hexagonal Sr6Sn2Si (strontium tin silicide) (#189) was studied in DFT (r2SCAN), where its average Bader volume of Sr equals 24.3 Å^3, its average Bader volume of Sn equals 64.1 Å^3 and its average Bader volume of Si equals 57.5 Å^3.